{"compound": "Nb2N3", "space_group": "Pnma", "method": "r2SCAN", "absorptive part of the interband relative permittivity at 0.5 eV": 7.9, "absorptive part of the interband relative permittivity at 0.75 eV": 5.6, "absorptive part of the interband relative permittivity at 1 eV": 3.6, "absorptive part of the interband relative permittivity at 1.25 eV": 10, "absorptive part of the interband relative permittivity at 1.5 eV": 8.5, "absorptive part of the interband relative permittivity at 2 eV": 8.6}